Crystal & Case & Functional & C-O bond distance [Å] & C-Co bond distance [Å] & Height h above the top non-H atom of the adsorbate-free slab [Å] \\
\hline
pristine AlN(10$\bar{1}$0) & C atom (bonded to O and Co) of intact adsorbed CoCp(CO)2, θ = 1.08 nm⁻² & r2SCAN+rVV10 & 1.19 & 1.66 & 2.0 \\